rhombohedral Y7FeI12 (space group R-3); r2SCAN+rVV10; calculated smallest valence-to-conduction band separation at the same k-point 0.27 eV; calculated SOC-corrected band gap 0.15 eV
tetragonal AgAu4Zn4 (space group I4/m); DFT-r2SCAN; n(Ag 4d) per atom summed over filled states 9.9; centroid of the occupied Ag 4d PDOS (E_F = 0) -4.94 eV; n(Au 5d) per atom summed over filled states 9.8; centroid of the occupied Au 5d PDOS (E_F = 0) -4.90 eV; n(Zn 3d) per atom summed over filled states 10; centroid of the occupied Zn 3d PDOS (E_F = 0) -7.84 eV
orthorhombic SrAlAs (space group Pnma); r2SCAN+rVV10; V_zz(Sr) 3.17 ×10²¹ V/m²; electric field gradient asymmetry η at the strontium nucleus 0.21; magnitude of e²qQ/h at the Sr site 23.4 MHz; max. NQR freq. (Sr) 3.89 MHz; V_zz(Al) 2.64 ×10²¹ V/m²; electric field gradient asymmetry η at the aluminum nucleus 0.47
rhombohedral Fe(SO4)2 (space group R3); r2SCAN+U; electron effective mass m_e* along the c direction 5.8 mₑ
monoclinic HfRhZn3 (space group P21/m); DFT-r2SCAN; Im ε_inter at ħω = 3 eV 17; Im ε_inter at ħω = 5 eV 8.8
MnGa (space group C2/m); DFT-r2SCAN; logarithmic volume derivative of the magnetic moment 0.76; bulk modulus of elasticity 91.8 GPa
rhombohedral LiHoS2 (space group R-3m); DFT-r2SCAN; average Bader volume of Li 3.9 Å^3; average Bader volume of Ho 14.8 Å^3; average Bader volume of S 30.9 Å^3
Cu12Sb4S13 tetrahedrite; DFT-r2SCAN; Re(ε) at 633 nm 10; imaginary part of the dielectric function at 633 nm 5.6